Calculated properties

Formula	Case	Method	Remark	Equilibrium defect charge state for E_F at the orthorhombic Hf0.5Zr0.5O2 VBM [e]	q_stable at E_F = E_CBM of orthorhombic Hf0.5Zr0.5O2 [e]
O vacancy with added F near the interface of orthorhombic Hf0.5Zr0.5O2(100) on amorphous SiO2	offset 0.7 Å from interface no. 1 toward the interior of the orthorhombic Hf0.5Zr0.5O2	HISS	one site in one model; shallow levels aren't counted	1	0.00